Simulation summary

ReO3-type WO3, -1% (001) biaxial strain | DFT-PBEsol (remark: without LO-TO splitting) | top zone-centre optical mode: 602 cm⁻¹
rock-salt PbSe (space group Fm-3m), -1% biaxial strain in the (111) plane | LAK | calculated energy band gap: 1.05 eV [measured: unstrained PbSe (Fm-3m): band gap 0.28 eV (direct)]
hafnium titanium oxide (HfTiO4) (space group No. 119), -0.75% (001) biaxial strain | PET-MAD-S 1.6 (machine-learned potential) | strain-induced change in total energy: 1.245 meV per atom | average in-plane stress (tensile positive): -2.082 GPa
4H-ZnS (space group No. 186), +0.75% (0001) biaxial strain | PBEsol+U | orientationally averaged effective hole mass (harmonic average): 0.400 m0 [measured: unstrained ZnS (phase not stated): hole mass 0.57 m_e (weighted average)]
CsLi2Sb (space group Fm-3m) | SCAN | volume: 28.3 Å³/atom
Ag-Cu-Al compound Ag3Cu3Al2 (space group No. 166) | SevenNet-l3i5 (machine-learned potential) | ΔHf: -0.05 eV atom⁻¹
vacancy-ordered double perovskite Rb2ZrCl6 (space group Fm-3m) | SevenNet-0 (machine-learned potential) | Voigt–Reuss–Hill shear modulus: 3.18 GPa | aggregate Young's modulus Y (VRH): 8.48 GPa | c11: 11.49 GPa | c12: 6.90 GPa | c44: 3.96 GPa | Hill-averaged Poisson ratio: 0.332
potassium lanthanum hafnium oxide (KLaHf2O6) (space group No. 12) | HSE06@PBE | calculated energy band gap: 5.28 eV
InSbS2 (space group P-6m2) | DFT-PBE | calculated energy band gap: 0.00 eV
Ge2CO6 (space group No. 5), under +4.5% shear between [010] and [100] | WC | orientationally averaged effective hole mass (harmonic average): 3.663 m0
europium strontium titanium oxide (EuSrTi2O6) (space group No. 121) | DFT-PBEsol | maximum local spin moment: 6.430 μB
Ge3SiO8 (space group No. 148), -2% (10-10) biaxial strain | DFT (r2SCAN) | volume: 8.1 Å³/atom
antifluorite Rb2O (space group Fm-3m) | rev-vdW-DF2 (remark: doubtful) | orientationally averaged effective hole mass (harmonic average): 3.252 m0
MnCoW2O8 (space group P2) | CHGNet 0.3.0 (machine-learned potential) | incompressibility: 103 GPa
SrMg2P2 (space group P-3m1) | PBE+D3(BJ) | orientationally averaged effective hole mass (harmonic average): 0.332 m0
yttrium scandium nitride (YScN2) (space group No. 123) | optB86b-vdW | Voigt–Reuss–Hill shear modulus: 139.3 GPa | aggregate Young's modulus Y (VRH): 333.2 GPa | c11: 366.8 GPa | c12: 91.45 GPa | c13: 88.25 GPa | c33: 372.9 GPa
zirconium chloride (ZrCl) (space group No. 216) | DFT-PBEsol (remark: doubtful) | mean Fermi velocity ⟨vF⟩: 3.654 10⁵ m/s
tantalum niobium phosphide (TaNbP2) (space group No. 25) | PET-OMat-S (machine-learned potential) | lowest zone-center optical phonon frequency (negative if imaginary): 81.06 cm⁻¹
Hf3ZrO8 (space group P-42m) | DFT-PBE (remark: doubtful) | orientationally averaged effective hole mass (harmonic average): 1.300 m0
hafnium niobium oxide (HfNb3O8) (space group No. 71) | DFT-PBE | volume: 12.2 Å³/atom
Ga2AlP2As (space group No. 156) | WC | orientationally averaged effective hole mass (harmonic average): 0.164 m0
magnesium yttrium niobium oxide (Mg4YNbO8) (space group No. 82) | DFT (LDA) | electron band mass: 0.52 m0
RuRhNiAl3 (space group P4mm) | DFT-PBEsol | average DOS within approximately ±0.2 eV of the Fermi level: 0.281 states/eV per atom | free-carrier plasma energy averaged over all directions: 4.381 eV | free-carrier plasma energy in the ab plane: 4.618 eV | orientationally averaged ρλ figure of merit: 16.30 10⁻¹⁶ Ω m² | basal-plane ρλ: 13.81 10⁻¹⁶ Ω m² | ρλ along the c-axis: 25.50 10⁻¹⁶ Ω m²
Mo2S3Se, 2D sheet, biaxial strain ε∥ = +1.2% | MS2 (remark: doubtful) | valence band maximum below the vacuum level: 6.08 eV
hexagonal Na3Sb (space group P63/mmc) | GW (G0W0 from PBEsol) | calculated direct band gap: 0.930 eV [measured: band gap 1.1 eV (α)]
omega-phase Ti | GFN1-xTB (tight binding) | total energy relative to the hexagonal close-packed (A3) phase: 153.9 meV per atom
cadmium iodide (CdI2) (space group No. 137), lattice fixed to that of HgI2 | hybrid DFT (HSE06) | calculated energy band gap: 3.14 eV [measured: unstrained CdI2 (phase not stated): band gap 3.1 eV (bulk)]
Ti-Mo compound Ti3Mo5 (space group No. 12), lattice fixed to that of W3Mo5 | DFT-PBEsol | average DOS within approximately ±0.2 eV of the Fermi level: 1.093 states/eV per atom
SnGeO4 (space group No. 13), -3.6% (100) biaxial strain | GW (G0W0 from PBE) | calculated direct band gap: 3.858 eV
AuInSe2 (space group P3m1) | DFT-PBE | average DOS within approximately ±0.2 eV of the Fermi level: 0.169 states/eV per atom
tin tungsten sulfide (SnWS4) (space group No. 10) | rev-vdW-DF2 | a: 5.561 Å | b: 3.455 Å | lattice parameter c: 6.579 Å | crystallographic density Dx: 5.664 g cm⁻³ | mean nearest-neighbour distance: 2.446 Å | conventional unit-cell parameter β: 92.73 °
CdZn3SSe3 (space group No. 160), -1% [1-100] uniaxial strain | PBE0@PBE | calculated direct band gap: 2.788 eV